DFT results

Within DFT-r2SCAN, Pt4Cu3Ga2 in C2/m is found to have a C11 of 277 GPa, a C12 of 191 GPa, a C13 of 141 GPa, a C22 of 298 GPa, a C23 of 151 GPa and a C33 of 295 GPa.

Zr₈Fe₂Pd in C2/m was studied in DFT-r2SCAN, where its logarithmic volume derivative of the magnetic moment equals 5.60 and its bulk modulus under hydrostatic loading equals 104 GPa.

Tl3PaF8 in Pm-3m was studied in DFT-r2SCAN, where its Bader volume averaged over Tl sites equals 29.7 Å³, its Bader volume averaged over Pa sites equals 15.0 Å³ and its Bader volume averaged over F sites equals 15.1 Å³.

Zr7Ir3 in P63mc was studied in DFT-r2SCAN, where its formation energy equals -0.7 eV atom⁻¹.

δ-plutonium was studied in DFT-r2SCAN, where its Fermi-level density of states g(EF) in the presence of SOC equals 2.80 per eV per atom.

SrNiPdZn in R3m was studied in DFT-r2SCAN, where its reflectivity (450 nm) equals 52 %, its reflectivity (550 nm) equals 52 %, its reflectivity (633 nm) equals 53 % and its reflectivity (650 nm) equals 52 %.

Ru4Rh4Pt in I4/mmm was studied in DFT-r2SCAN, where its unscreened Drude plasma energy equals 5.92 eV, its minimum unscreened plasma energy over polarizations equals 5.64 eV, its lowest plasmon energy ħω_pl equals 9.46 eV, its quasi-static Q_LSPR (−ε1/ε2) at 633 nm equals 0.90, its solar-weighted absorptance of an optically thick sample equals 18 % and its T_lum (film thickness 10 nm) equals 8 %.

Within DFT-r2SCAN, Sr2MgIrO6 in I4/m is found to have a shear modulus G of 53.7 GPa, a Young's modulus (Y) of 143 GPa, a Poisson ratio of 0.33, a ρ_calc of 6.62 g cm⁻³, a bulk modulus under hydrostatic loading of 142 GPa and a universal anisotropy index A^U of 0.47.